Calculated properties

[rev-vdW-DF2//r2SCAN+rVV10] pyrrole adsorbed on amorphous SiO2 with 4.1 Si-CH3 per nm², coverage 0.69 per nm², intact (remark: not checked against measurements; one small patch, and a learned potential made the glass): adsorption energy (negative if bound) = -0.62 eV